{"formula": "tetragonal VIrSn4", "sg": "I4/mcm", "xc": "DFT-PBEsol", "mass per unit volume [g cm⁻³]": 9.71, "DOS at the Fermi level [per eV per atom]": 0.59}
{"formula": "cubic Ag2AlIO6", "sg": "Fm-3m", "xc": "DFT-r2SCAN", "mass per unit volume [g cm⁻³]": 7.08, "E_compound − E_competing phases [meV atom⁻¹]": 199, "atomization energy per atom [eV atom⁻¹]": 3.60}
{"formula": "tetragonal Na2Pd(CN)4", "sg": "I-4", "xc": "HSE06, of the electrons alone, at long wavelengths", "optical birefringence": 0.206, "refractive index": 1.502}
{"formula": "tetragonal AlTaO4", "sg": "I4_1md", "xc": "DFT-r2SCAN", "ε(0)": 29.5}
{"formula": "orthorhombic CaNiSi", "sg": "Pnma", "xc": "r2SCAN+rVV10", "volume [Å³ per atom]": 16.8}
{"formula": "orthorhombic PbLaO2I", "sg": "Cmcm", "xc": "DFT-HSE06", "ε(0)": 20.1}
{"formula": "Cs2LiAsO4", "sg": "Cmc21", "xc": "r2SCAN+rVV10", "Brillouin figure (n⁷p²/ρv)_max [10⁻⁹ m² s/kg]": 106, "pressure dependence of the mean index of refraction d⟨n⟩/dP [10⁻³ per GPa]": 12.43, "largest stress-optical coefficient [per TPa]": 3.91, "maximum acousto-optic figure of merit M_2 for longitudinal waves [10⁻¹⁵ s³/kg]": 7.20}
{"formula": "tetragonal Sr2RuH5", "sg": "I4mm", "xc": "DFT-r2SCAN", "net spin moment [μB per atom]": 0.12}
{"formula": "cubic GeP2", "sg": "Pa-3", "xc": "DFT-r2SCAN", "mass per unit volume [g cm⁻³]": 4.21, "E_compound − E_competing phases [meV atom⁻¹]": 94, "atomization energy per atom [eV atom⁻¹]": 3.47, "DOS at the Fermi level [per eV per atom]": 0.21}
{"formula": "monoclinic Cs2Ca2O3", "sg": "P2_1/c", "xc": "r2SCAN+rVV10", "net spin moment [μB per atom]": 0.00}
{"formula": "rhombohedral V3OsSi4", "sg": "R3", "xc": "DFT-r2SCAN", "mass per unit volume [g cm⁻³]": 7.25, "E_compound − E_competing phases [meV atom⁻¹]": 92, "atomization energy per atom [eV atom⁻¹]": 5.57, "DOS at the Fermi level [per eV per atom]": 0.46}
{"formula": "rhombohedral CsGe3NbO9", "sg": "R32", "xc": "DFT-r2SCAN", "formation energy per atom [eV atom⁻¹]": -2.14}
{"formula": "rhombohedral TlBiSe2", "sg": "R-3m", "xc": "DFT-r2SCAN", "mass per unit volume [g cm⁻³]": 7.86, "E_compound − E_competing phases [meV atom⁻¹]": -66, "atomization energy per atom [eV atom⁻¹]": 2.86}
{"formula": "rhombohedral Sr2(BN2)(N3)", "sg": "R-3m", "xc": "DFT-r2SCAN", "maximum phonon frequency ω_max at the Gamma point (no NAC) [cm⁻¹]": 2181, "dominant Raman peak position (120–400 cm⁻¹ window) [cm⁻¹]": 154, "absolute Raman efficiency of the dominant line in the 120–400 cm⁻¹ window [10⁻⁹ per cm and steradian]": 373.0, "Raman efficiency summed over all non-longitudinal modes between 120 and 400 cm⁻¹ [10⁻⁹ per cm and steradian]": 545.5, "Raman area ratio A_peak/A_total (strongest peak within 120–400 cm⁻¹ over full spectrum) [%]": 26}
{"formula": "tetragonal KZn(SO4)Cl", "sg": "P4/n", "xc": "DFT-r2SCAN", "formation energy per atom [eV atom⁻¹]": -1.75}
{"formula": "rhombohedral Sc3CuN", "sg": "R-3c", "xc": "the learned potential PET-MAD, at its own relaxed structure and not DFT's", "V_atom (MLIP) [Å³ per atom]": 16.25, "energy of formation ΔE_f from a machine-learned interatomic potential [eV atom⁻¹]": -1.021, "energy above competing phases from a machine-learned potential [meV atom⁻¹]": -15}